Computed values

We ran DFT (r2SCAN) on V4Zn5 in I4/mmm and found that its largest sphere-integrated spin magnetisation is 0.83 μ_B, its mean spin-splitting energy over the uppermost 1 eV of the occupied bands is 0.059 eV, its splitting between spin-up and spin-down bands averaged over the bottom 1 eV of empty states is 0.067 eV, its largest transport spin polarization is 16 % and its altermagnetic stabilisation energy, min E_other − min EAM is 2.2 meV per magnetic atom. We ran r2SCAN+rVV10 shifted to the HSE06 gap on Na2LiAlSb2 in Ibam, No. 72 and found that its calculated absorption threshold measured from the band-gap energy is 0.83 eV, its threshold energy for direct absorption of 10 per micrometer is 2.40 eV, its optical absorption coefficient for vertical transitions at a wavelength of 589 nm is 2.0 per μm and its ideal solar cell efficiency for a 0.5 μm thick absorber with direct absorption only is 13.7 %. When MnPtZn2 in I4/mmm, No. 139 is calculated with DFT (r2SCAN), the density of states at the Fermi level with spin-orbit coupling is 0.25 per eV per atom and the cohesive energy per atom with spin-orbit coupling (SOC) is 3.32 eV per atom. We ran DFT (r2SCAN) on Mg6IrBi2 in P-62m and found that its unscreened plasma frequency is 4.30 eV, its root mean square (RMS) electron velocity on the Fermi surface is 5.91 ×10⁵ m/s, its interconnect figure of merit ρλ is 16.9 ×10⁻¹⁶ Ω m², its ħω_p,min is 4.02 eV, its ħω_p (max) is 4.81 eV and its resistivity scaling figure of merit ρλ for the best axis is 13.9 ×10⁻¹⁶ Ω m². When AgGaSn in Imm2, No. 44 is calculated with DFT (r2SCAN), the ρλ figure of merit along the worst transport axis is 17.8 ×10⁻¹⁶ Ω m². When AgHgF3 in R3c, No. 161 is calculated with DFT (r2SCAN), the atomic volume is 14.6 Å^3/atom. We ran r2SCAN+rVV10 on TlAlI4 in P21/c, No. 14 and found that its electron band mass is 1.20 m_e. We ran DFT (r2SCAN) on AgInGe2O6 in C2/c and found that its main component Vzz of the EFG tensor at Ge is -10.4 ×10²¹ V/m², its asymmetry parameter η of the Ge EFG tensor is 0.84, its size of the Ge NMR quadrupolar coupling CQ is 49.4 MHz and its frequency of the uppermost Ge NQR line is 7.74 MHz.